Calculated properties

Compound, Symmetry, Functional, Result
AgIrBr₆, C2/m, r2SCAN+rVV10, theoretical energy gap including spin-orbit interaction 0.00 eV
HfZr₂C₃, C2/m, r2SCAN meta-GGA, single-crystal elastic constant C44 184 GPa; single-crystal elastic constant C55 183 GPa; single-crystal elastic constant C66 177 GPa; single-crystal elastic constant C15 -7.8 GPa; single-crystal elastic constant C25 8.2 GPa; single-crystal elastic constant C35 0.6 GPa
BaCo(PO₄)₂, C2/m, r2SCAN+U shifted to the HSE06 gap, refractive index at 3° from [001] at a wavelength of 589 nm 2.10; refractive index for 589 nm light polarised parallel to the b-axis 2.24; principal refractive index at 589 nm (axis close to the bc-plane normal) 2.63
Mg2NiPdAs2, Ibam, r2SCAN meta-GGA, single-crystal elastic constant C11 125 GPa; single-crystal elastic constant C12 78.4 GPa; single-crystal elastic constant C13 66.2 GPa; single-crystal elastic constant C22 170 GPa; single-crystal elastic constant C23 71.2 GPa; single-crystal elastic constant C33 133 GPa